First-principles data

[DD-r²SCANH with spin-orbit coupling] rhombohedral Ba₃(AsO₄)₂ (tribarium diarsenate) (R-3m): excess of the least direct gap over the band gap by DD-r2SCANH = 0.21 eV
[DD-r²SCANH with spin-orbit coupling] orthorhombic sodium silver bismuth oxide NaAgBiO₃ (Pnn2): excess of the least direct gap over the band gap by DD-r2SCANH = 0.00 eV